Computed values

Compound, Space group, Theory, Result
KHgS3C3N3, #11, r²SCAN, elastic constant (C11) 22.4 GPa; elastic constant (C12) 6.9 GPa; elastic constant (C13) 4.2 GPa; elastic constant (C22) 20.1 GPa; elastic constant (C23) 10.4 GPa; elastic constant (C33) 29.0 GPa
cubic sodium bismuthide, -, r2SCAN+rVV10, elastic constant (C11) 26.8 GPa; elastic constant (C12) 19.7 GPa; elastic constant (C44) 26.4 GPa
PdK3H5, #127, r²SCAN, elastic constant (C11) 30.2 GPa; elastic constant (C12) 10.7 GPa; elastic constant (C13) 12.2 GPa; elastic constant (C33) 40.0 GPa; elastic constant (C44) 8.2 GPa; elastic constant (C66) 14.6 GPa
PdTi3Se6, R-3, r²SCAN, elastic constant (C11) 126 GPa; elastic constant (C12) 36.5 GPa; elastic constant (C13) 33.5 GPa; elastic constant (C33) 88.7 GPa; elastic constant (C44) 21.3 GPa; elastic constant (C14) -0.4 GPa